Computed values

With PET-MAD-S 1.6 (machine-learned potential), we obtain for Cu22Zn2Zr3Mg9 in P31m, #157 (far pair) an interaction energy of the pair (negative for attraction) of -0.004 eV.

With DFT-HSE06, we obtain for Mn4LiCo7Si4 in Immm (close pair) (remark: doubtful: it includes the strain energy of another functional's geometry) an interaction energy of the pair (negative for attraction) of -0.225 eV.

Calculations on Al5SiAs2Sb4 in Cm, #8 (far pair) with OFR2 (remark: doubtful: it includes the strain energy of another functional's geometry) yield an interaction energy of the pair (negative for attraction) of -0.072 eV.

With DFT-HSE06, we obtain for In4FeTi7N4 in P-6m2, #187 (far pair) (remark: doubtful: it includes the strain energy of another functional's geometry) an interaction energy of the pair (negative for attraction) of 0.087 eV.

Calculations on Li2Cr9Si16 in P1, #1 (close pair) with DFT-PBEsol (remark: doubtful) yield an interaction energy of the pair (negative for attraction) of 0.441 eV.

With DFT-r2SCAN, we obtain for Sn6Ge14As in Cm (middle pair) (remark: doubtful) an interaction energy of the pair (negative for attraction) of 0.397 eV.

With DFT-HSE06, we obtain for V7Nb7Ta7C12P2 in R3, #146 (far pair) (remark: doubtful: it includes the strain energy of another functional's geometry) an interaction energy of the pair (negative for attraction) of -0.651 eV.

Calculations on Re3Cl8F in Cm (far pair) with DFT-HSE06 (remark: doubtful: it includes the strain energy of another functional's geometry) yield an interaction energy of the pair (negative for attraction) of -0.419 eV.